First-principles data

At the ωB97M-V/SMD//B3LYP-D4 with no outer waters level, [Ba(C3H2O4)(OH)(H2O)5]⁻ dissolved in water (distorted capped trigonal prismatic, singlet, ligand bound by 1 carboxyl O; ligand, in any protonation state: malonate) shows an intrinsic atomic orbital charge on Ba of 1.84 e, an intrinsic atomic orbital charge on the malonate ligand of -1.74 e, a mean intrinsic atomic orbital charge per water ligand of -0.03 e, an intrinsic atomic orbital charge on the hydroxide ligand of -0.97 e and an intrinsic atomic orbital charge on the most positive H of 0.422 e.